First-principles data

Crystal	Space group	Case	Theory	Remark	Luminescence band width at 0 K for capture of a hole by the defect with charge -1 [eV]
monoclinic hafnium oxide	P2$_{1}$/c, No. 14	P$_\text{O}$ defect, 3-fold Hf-coordinated O site, mean distance 2.08 Å, total magnetic moment 1 μB for q = 0 and 0 μB for q = -1	DD-r2SCAN	one charge is never the lowest (negative U); the host also self-traps holes; such values missed their lab check	0.50